DFT results

| Compound | System | Method | Remark | Average Al-N back-bond ICOHP before surface modification (bonds that stay intact, surface Al that receives 1 added F) [eV] | Mean ICOHP of remaining aluminum–nitrogen back bonds after the modification at surface Al attached to 1 added F [eV] |
|---|---|---|---|---|---|
| F-adsorbed AlN(10-10) (θ = 13.0 F/nm², initially adsorbate-free surface) | surface unit cell of 0.93 nm² | r²SCAN+rVV10 | a rebuilt layer, which a real surface needn't reach; from a provisional projection; not fully relaxed | -5.98 | -5.90 |